Task: estimate the r²SCAN molecular dynamics result for the recoil ejection of CuCl from the surface of Cu(100), with half a layer of Cl in fourfold hollows (c(2×2)) (outward-normal kick to the whole CuCl group incl. shared ligands, 8 Cu-Cu, 1 Cu-Cl and 3 Cl-Cu bonds to the surface, Cu 1.66 Å below the highest atom, 1.01 nm² cell, 0 K, single trajectory at 6.222 eV recoil).
Answer: atomic-sphere magnetic moment of the CuCl group at t = 15.7 fs 0.00 μB, atomic-sphere magnetic moment of the CuCl group at t = 32.33 fs 0.00 μB, atomic-sphere magnetic moment of the CuCl group at t = 49.31 fs 0.00 μB, atomic-sphere magnetic moment of the CuCl group at t = 70.59 fs 0.00 μB, atomic-sphere magnetic moment of the CuCl group at t = 88.41 fs 0.00 μB and atomic-sphere magnetic moment of the CuCl group at t = 111.53 fs 0.00 μB